With RPBE, we obtain for a (010)-oriented monoclinic Zn12ScZrTi4O7N11 surface in Pc, No. 7 a DFT-RPBE adsorption energy Ead of molecularly adsorbed CH4 of -0.19 eV.